First-principles data

With r2SCAN meta-GGA, we obtain for SnCa2SrS4 (R-3m) a volume of 24.8 Å³ per atom.